According to DFT (LDA), the Fe-Ni-Cu compound FeNi4Cu2 in C2/m has a net magnetization of 0.63 μB per atom. According to AM05, NaRuO3 (sodium ruthenium oxide) in R-3c (remark: not the ground state; doubtful) has a net magnetization of 0.10 μB per atom.